At the r²SCAN+rVV10 level, the reaction TiCl4 → TiCl3* + Cl* (dissociative adsorption) on bare InP(110) (1.47 nm² cell) shows a TS distance between the Ti and P atoms that become bonded of 2.36 Å, a TS distance between the Cl and In atoms that become bonded of 2.43 Å, a R(Ti-Cl) in the transition-state geometry, bond broken of 3.20 Å and a lower bound on the size of the imaginary frequency along the reaction coordinate at the TS of 71 cm^-1.